First-principles data

| Crystal | Symmetry | Method | Result |
|---|---|---|---|
| GaSiS3 | P-31m | r²SCAN+rVV10 | volumetric mass density 3.23 g/cm³; ΔE vs. competing phases 107 meV atom⁻¹; cohesive energy (E_coh) 4.07 eV per atom |
| L21 LaCu2In | - | r2SCAN | volumetric mass density 7.86 g/cm³; ΔE vs. competing phases 68 meV atom⁻¹; cohesive energy (E_coh) 3.82 eV per atom; electronic DOS g(EF) 0.35 per eV per atom |
| Ti3SbN | Pm-3m | r2SCAN | volumetric mass density 6.26 g/cm³; ΔE vs. competing phases 149 meV atom⁻¹; cohesive energy (E_coh) 5.26 eV per atom; electronic DOS g(EF) 0.67 per eV per atom |
| K2Cu2HfSe4 | C2/m | r2SCAN | volumetric mass density 5.56 g/cm³; ΔE vs. competing phases 1 meV atom⁻¹; cohesive energy (E_coh) 4.03 eV per atom |